First-principles data

crystal, space group, case, theory, remark, result
GaAs, #216, "C on Ga's site at the Ga core of the 90° Shockley partial, Burgers vector 1/6⟨112⟩, line along ⟨110⟩, glide plane (111), core structure: glide set, with the double-period reconstruction, one defect per 16.0 Å of line", HSE06 on r²SCAN geometries, "the same calculation in r2SCAN missed its lab check in Si; includes the potential of a charged line, which depends on the cell", "defect–dislocation binding energy at EF = EV + 0.45 eV, positive for attraction 1.26 eV; defect–dislocation binding energy at EF = EV + 1.19 eV, positive for attraction 1.26 eV"
Ti2CN, #141, "W_{i} defect, atomically ordered alloy", PBEsol on r²SCAN geometries, not checked against measurements; it pushes an atom of Ti off its site, solution energy of W relative to bulk W 10.33 eV
H2S on unpassivated hexagonal La2O3(0001), -, "coverage 0.83 × 10¹⁴ cm⁻², molecular state", HSE06-D3//r²SCAN+rVV10, "not checked against measurements; at best metastable, as a reacted form is lower in r2SCAN+rVV10", "E_slab+ads − E_slab − E_ads,free -0.54 eV"
AlN, -, "B_{Al}-C_{N}, charge -1, atom: C with 1 B at 1.63 Å and 3 Al at 1.94 to 1.95 Å, part of the defect", PBEsol ΔSCF on r²SCAN geometries, such values missed their lab check, ΔEB(C 1s) relative to C_N (q = -1) 0.46 eV
amorphous In-Ga-Zn oxide (In:Ga:Zn = 4:1:1), -, "102 O atoms, defect-free, quenched sample 4", r²SCAN with semicore states, such values missed their lab check; a learned potential made the glass, all-site mean magnitude of C_Q (e²qQ/h) for ¹⁷O 2.97 MHz; average absolute ¹⁷O NQCC (C_Q) across the 25 sites bonded to 3 metal cations 4.49 MHz; average absolute ¹⁷O NQCC (C_Q) across the 77 sites bonded to 4 metal cations 2.48 MHz
gas-phase dissociation ZnEtPh⁻ → ZnPh⁻ + C2H5, -, -, ωB97M-V//ωB97X-D3(BJ), not checked against measurements; the ion is at best metastable, dissociation energy D_0 1.44 eV
α-quartz SiO2, #154, "Mg_{Si}-V_{O}, lowest-energy configuration for each charge state", DFT-HSE06, not checked against measurements, "relaxation volume at charge -2, Fermi level at the top of the valence band 12.9 Å^3; V_rel (q = -2, EF = CBM) -20.8 Å^3; strain derivative of the defect formation energy, dE_f/dε, for biaxial tension in the (001) plane, q = -2, EF at the VBM -55 meV/%; lowest slope of formation energy vs. tensile strain among defect orientations, uniaxial stress along [100], charge -2, Fermi level at the valence band maximum -46 meV/%; strain coefficient of the formation energy (tension positive) for uniaxial loading along [100] with free lateral relaxation, most positive over orientations, charge -2, Fermi level at EV -8 meV/%"
zincblende SiGe, -, "Ge_{i} defect, ordered compound, not a random alloy, M_tot(q = +2) = 0 μB, M_tot(q = +1) = 1 μB", DFT-r2SCAN, one charge is never the lowest (negative U); such values missed their lab check, full width at half maximum of the emission band at 0 K for hole capture at charge +1 0.09 eV
gas-phase reaction of AlCl3 with (CH3)3CNH2 to form Al((CH3)3CNH)Cl2 by proton transfer and HCl elimination, -, -, ωB97X-D3(BJ), -, r_Al–N (new bond in product 1) 1.75 Å; Mayer bond order (MBO) of the newly formed Al–N bond in the first product 1.30; Hirshfeld partial charge on the Al atom of the first product 0.54 e; d(H–Cl) of the new bond in the second product 1.28 Å; Mayer bond index for the H-Cl bond formed in the second product 0.99
"2×1-reconstructed Si(001), otherwise Cl-terminated", -, "reaction AsCl3(g) → AsCl2* + Cl* (dissociative adsorption) at the two atoms of one dimer (bare Si and bare Si), surface cell area 2.36 nm²", RPBE//r²SCAN+rVV10, not checked against measurements, reaction energy from separated reactants to product -1.43 eV
interstitial N at the metastable form of the coincidence interface of C54 TiSi2(001) with N-terminated wurtzite AlN(000-1), -, "one solute per 0.79 nm² of interface, 4:9 surface-cell match, rotation angle 0.1°, AlN under 2.5% and 1.9% in-plane strain, a shortest, c longest", DFT-r2SCAN, "this method missed its lab check; an idealized interface, with no sites tried inside the AlN; the clean interface may be only metastable; the conductor would break within itself first; includes a transfer of charge that parted faces wouldn't have", "change in Griffith work of interfacial separation per solute atom (Rice-Wang, negative if embrittling), solute on the AlN fracture surface 1.70 eV; ΔW_sep/A, solute on the AlN fracture surface 0.35 J/m^2"
4H-SiC, -, "Ag_{Si} defect, at the h site of Si, total magnetic moment 2 μ_B for q = -1 and 1 μ_B for q = -2", DFT-HSE06, the spin is unsure; such values missed their lab check, "Franck–Condon relaxation energy in charge state -1 after a vertical transition from charge state -2 0.27 eV; Huang–Rhys factor S for relaxation in charge state -1 from the geometry of charge state -2 4.2; 1D effective phonon energy ħΩ, charge -1, -1/-2 CCD 51 meV; Franck–Condon relaxation energy in charge state -2 after a vertical transition from charge state -1 0.27 eV; Huang–Rhys factor S for relaxation in charge state -2 from the geometry of charge state -1 4.1; 1D effective phonon energy ħΩ, charge -2, -1/-2 CCD 53 meV"
Ir(111) (clean surface), -, "surface Ir atom (bonded to 9 Ir, and to N of the adsorbate; 0.1 Å above the adsorbate-free surface's top heavy atom) beside reacted SiMe3(NHSiMe3) (split into C4H13NSi2 (on Ir) and 2 × CH3 (on Ir)), coverage = 0.98/nm2", RPBE ΔSCF on r²SCAN+rVV10 geometries, "its lab check passed, but had no case like this; other products may be lower", "Ir 4f7/2 core-level binding energy (CLBE, Fermi-level reference, aligned to one measured peak) 60.77 eV; Ir 4f7/2 CLS relative to the substrate component -0.04 eV"
Zr–N bond cleavage in Zr(OH)3-NHZr(OH)3 (a cluster model of an oxidized zirconium nitride surface) by OH⁻ in aqueous solution, -, "extra explicit H2O: 3, etchant: 1 mol/L, reaction type: hydrolysis", ωB97M-V/SMD//B3LYP-D4, "this method missed its lab check; no saddle was found, so a constrained structure stands in for it; includes the metal's uptake of water; the metal may hold too few waters; forms with a further bridge, which can be much lower, were left out", transition-state electronic energy for Zr–N bond cleavage relative to separated reactants -192.7 kJ mol⁻¹
bare Pd(111), -, "etch step CCl4(g) → CCl3 (on 2 Pd) + Cl (on 3 Pd), where the CCl3 is held only through its Cl, with no bond from its C to the surface (CCl4 breaking its C-Cl bond), 1.05 nm² cell", transition-state theory on rev-vdW-DF2//r²SCAN+rVV10, not checked against measurements; a barrierless path may exist; its electronic state is in doubt, "base-10 logarithm of the forward rate constant in s⁻¹ at 25 °C, with the adsorbed state as the initial state 10.9; base-10 logarithm of the forward rate constant in s⁻¹ at 250 °C, with the adsorbed state as the initial state 11.6; base-10 logarithm of the forward rate constant in s⁻¹ at 600 °C, with the adsorbed state as the initial state 12.0"
Ru(0001) (clean surface), -, "C atom (in CH3; bonded to 3 H, and to 3 Ru of the surface) of reacted Hf(MeCp)2Me(OMe) (split into C13H17HfO (on Ru) and CH3 (on Ru)), coverage = 0.63/nm2", r²SCAN ΔSCF on r²SCAN+rVV10 geometries, "its lab check passed, but had no case like this; other products may be lower", "C 1s core-level binding energy (CLBE, Fermi-level reference, aligned to one measured peak) 284.26 eV"